Task: estimate the HSE06 result for InGeSbO6 [P312, No. 149].
Answer: magnetization M 0.00 μB per atom

Q: What does r2SCAN+rVV10 give for TlPbSCl [Cmcm, No. 63]?
A: The magnetization M is 0.00 μB per atom.

Q: What does PBEsol give for Ba4AgPbP [P4/mmm]?
A: The magnetization M is 0.00 μB per atom.

Q: What does r2SCAN+D4 give for tellurium dichloride [C2, No. 5]?
A: The magnetization M is 0.00 μB per atom.

Q: What does PBEsol give for layered LiTiO2?
A: The magnetization M is 0.00 μB per atom.

Q: What does r²SCAN give for potassium trifluorostannate(II) [Imm2, No. 44]?
A: The magnetization M is 0.00 μB per atom.

Task: estimate the r²SCAN result for CaRhH3 [Cmcm].
Answer: magnetization M 0.00 μB per atom

Task: estimate the r²SCAN result for Tl2HgHfSe4 [C2/c, No. 15].
Answer: magnetization M 0.00 μB per atom

Q: What does r2SCAN+rVV10 give for LiWO3F [C2/m, No. 12]?
A: The magnetization M is 0.00 μB per atom.

Q: What does HSE06 give for strontium trisulfide [P-421m, No. 113]?
A: The magnetization M is 0.00 μB per atom.

Q: What does r²SCAN give for Pd2PtTl3 [P-3m1, No. 164]?
A: The magnetization M is 0.00 μB per atom.

Q: What does r2SCAN+rVV10 give for Lu3ScS2Br4 [P3m1, No. 156]?
A: The magnetization M is 0.00 μB per atom.

Task: estimate the vdW-DF-cx result for Hg2GeTe3 [Cmc21, No. 36].
Answer: magnetization M 0.00 μB per atom

Task: estimate the r²SCAN result for Ti5B4N3 [P-3m1, No. 164].
Answer: magnetization M 0.00 μB per atom

Task: estimate the r²SCAN result for dreyerite (bismuth vanadate).
Answer: magnetization M 0.00 μB per atom

Q: What does r²SCAN give for CaNb2B6 [P6/mmm, No. 191]?
A: The magnetization M is 0.00 μB per atom.